Calculated properties

cobalt aluminum silicide Co2AlSi2 (P-3m1, no. 164), point defect In_Co, 1 of 12 replaced / DFT-PBEsol / substitution energy: 4.10 eV
Pd-Au compound PdAu (R-3m, no. 166), point defect Ag_Au, 1 of 16 replaced / DFT-PBEsol (remark: doubtful) / substitution energy: -0.06 eV
KBiSeTe (R3m, no. 160), point defect P_Se, 1 of 7 replaced / hybrid DFT (HSE06) / substitution energy: 2.58 eV
ordered CdSe0.125Te0.875 (P3m1, no. 156), point defect Bi_Te (site 1 of 7), 1 of 21 replaced / PET-OMat-S+D3(BJ) (machine-learned potential) / substitution energy: 1.78 eV